Computed values

## C14H26NiO6 [P-1, No. 2]
HISS results
calculated energy gap: 4.64 eV